Calculated properties

LaNi2Pt3 (P6/mmm, no. 191)
functional: DFT (r2SCAN)
remark: the magnetic order is undecided
magnetic polarization J: 0.00 T
energy of the lowest non-ferromagnetic order relative to the ferromagnetic state: -2 meV per magnetic atom

rhodium vanadate (P2_1, no. 4)
functional: r2SCAN+U
magnetic polarization J: 0.00 T

Ac2Ir2O7 (Fd-3m, no. 227)
functional: DFT (r2SCAN)
remark: the magnetic order is undecided
magnetic polarization J: 0.00 T
magnitude of the spin polarization at the Fermi level: 0.00 %
energy of the lowest non-ferromagnetic order relative to the ferromagnetic state: -2 meV per magnetic atom

brownmillerite-type Ca2Co2O5 (Pnma, no. 62)
functional: r2SCAN+U
magnetic polarization J: 0.22 T
magnitude of the spin polarization at the Fermi level: 81 %
energy of the lowest non-ferromagnetic order relative to the ferromagnetic state: -38 meV per magnetic atom

NiVO3 (Cmcm, no. 63)
functional: DFT (r2SCAN)
magnetic polarization J: 0.00 T
energy of the lowest non-ferromagnetic order relative to the ferromagnetic state: -22 meV per magnetic atom

Gd7Cu16TaO32 (P1)
functional: r2SCAN+U
remark: the magnetic order is undecided
magnetic polarization J: 0.17 T
energy of the lowest non-ferromagnetic order relative to the ferromagnetic state: -2 meV per magnetic atom